Simulation summary

We ran rVV10 on Pb4AtI7 [Cm] and found that its computed bandgap is 1.9 eV.
When Al₂SrTe₄ [I422] is calculated with DFT-HSE06, the computed bandgap is 2.2 eV.
We ran r²SCAN0 on MnCaTe₂O₈ [C2/m] (remark: doubtful: the cells may differ in a second way, such as a distortion that only some of them made, so their differences needn't come from the stated change) and found that its computed bandgap is 2.2 eV.
When HgMg4S2Te3 [R3m] is calculated with HISS, the computed bandgap is 1.5 eV.